First-principles data

Compound; Space group; Functional; Magnetocrystalline anisotropy constant [MJ/m³]; MAE [meV per magnetic atom]; Spin magnetization μ₀M [T]
Zr5FePb3; P63/mcm; r2SCAN+SOC; 0.49; 0.61; 0.06